r²SCAN+rVV10 run on Sc3SbTe2 (space group Immm), P interstitial (P_i) finished: binding energy of one added P atom = -1.29 eV, volume that one added P atom takes up = 31.4 Å³, change of the cell's net moment with one P atom added = 0.00 μB
r²SCAN+rVV10 run on Cu3SbTe4 (space group I-42m), interstitial P finished: binding energy of one added P atom = -1.51 eV, volume that one added P atom takes up = 17.4 Å³, change of the cell's net moment with one P atom added = 0.00 μB
r²SCAN run on thortveitite-type Sc2Ge2O7 (space group C2/m), P interstitial (P_i) (remark: with the framework broken) finished: binding energy of one added P atom = -3.74 eV
r²SCAN run on Mo-Zn compound MoZn7 (space group Fm-3m), P interstitial (P_i) (remark: sensitive to the k-mesh, with the framework broken) finished: binding energy of one added P atom = -1.23 eV
r²SCAN+U run on Ba2Fe6O11 (space group Pnnm), interstitial P (remark: with the framework broken) finished: binding energy of one added P atom = -0.48 eV
r²SCAN run on Hf5O2N5 (space group C2/m), P interstitial (P_i) finished: binding energy of one added P atom = -4.15 eV, volume that one added P atom takes up = 11.0 Å³, change of the cell's net moment with one P atom added = 0.00 μB
r²SCAN run on scandium carbide Sc3C4 (space group P4/mnc), P interstitial (P_i) (remark: with the framework broken) finished: binding energy of one added P atom = -2.21 eV
r²SCAN run on FeB-type TiSi (space group Pnma), interstitial P finished: binding energy of one added P atom = -2.82 eV, volume that one added P atom takes up = 16.5 Å³, change of the cell's net moment with one P atom added = 0.00 μB
r²SCAN run on Pd3Te4 (space group C2/m), interstitial P (remark: with one Pd atom pushed out of its site, with the framework broken) finished: binding energy of one added P atom = -1.59 eV
r²SCAN run on Mn-Ni compound MnNi4 (space group I4/m), P interstitial (P_i) (remark: with the framework broken) finished: binding energy of one added P atom = -0.82 eV
r²SCAN run on Ti4C3N (space group Pm-3m), P interstitial (P_i) (remark: sensitive to the k-mesh) finished: binding energy of one added P atom = -5.68 eV
r²SCAN run on gadolinium yttrium oxide Gd3Y13O24 (space group P1), P interstitial (P_i) finished: binding energy of one added P atom = -4.35 eV, volume that one added P atom takes up = 14.9 Å³, change of the cell's net moment with one P atom added = -1 μB
r²SCAN run on Co10GaB3 (space group Fm-3m), interstitial P finished: binding energy of one added P atom = 0.79 eV, volume that one added P atom takes up = 4.3 Å³, change of the cell's net moment with one P atom added = 0.28 μB
r²SCAN run on Fe-Co-Ga compound FeCo4Ga (space group C2/m), P interstitial (P_i) (remark: with the framework broken) finished: binding energy of one added P atom = -2.16 eV
r²SCAN+rVV10 run on ordered In0.125Ga0.875Sb (space group F-43m), P interstitial (P_i) (remark: with the framework broken) finished: binding energy of one added P atom = -2.57 eV
r²SCAN run on molybdenum carbide Mo3C2 (space group R-3c), P interstitial (P_i) finished: binding energy of one added P atom = -2.08 eV, volume that one added P atom takes up = 11.2 Å³, change of the cell's net moment with one P atom added = 0.00 μB
r²SCAN+rVV10 run on magnesium zinc telluride Mg2ZnTe3 (space group Cc), P interstitial (P_i) finished: binding energy of one added P atom = -2.37 eV, volume that one added P atom takes up = 20.8 Å³, change of the cell's net moment with one P atom added = 1 μB
r²SCAN run on aluminum germanide AlGe (space group P-1), P interstitial (P_i) finished: binding energy of one added P atom = -1.25 eV, volume that one added P atom takes up = 14.2 Å³, change of the cell's net moment with one P atom added = 0.00 μB
r²SCAN run on Zr4C3N (space group R-3m), P interstitial (P_i) (remark: with one C atom pushed out of its site) finished: binding energy of one added P atom = -4.56 eV, volume that one added P atom takes up = 17.7 Å³
r²SCAN+U run on distorted infinite-layer CaFeO2, P interstitial (P_i) (remark: with one O atom pushed out of its site, with the framework broken) finished: binding energy of one added P atom = -3.95 eV
r²SCAN run on hafnium zirconium oxide Hf3Zr6O (space group Cmc2_1), P interstitial (P_i) finished: binding energy of one added P atom = 1.94 eV, volume that one added P atom takes up = 19.7 Å³, change of the cell's net moment with one P atom added = 0.00 μB
r²SCAN run on barium niobium oxide Ba4Nb14O23 (space group Cmmm), P interstitial (P_i) finished: binding energy of one added P atom = -3.18 eV, volume that one added P atom takes up = 23.0 Å³, change of the cell's net moment with one P atom added = 0.00 μB
r²SCAN run on Pd2Pt8Zn (space group C2/m), interstitial P finished: binding energy of one added P atom = 0.09 eV, volume that one added P atom takes up = 18.6 Å³, change of the cell's net moment with one P atom added = 0.00 μB
r²SCAN run on Ba2Pd9Sb3 (space group C2/c), interstitial P finished: binding energy of one added P atom = 0.38 eV, volume that one added P atom takes up = 19.5 Å³, change of the cell's net moment with one P atom added = 0.00 μB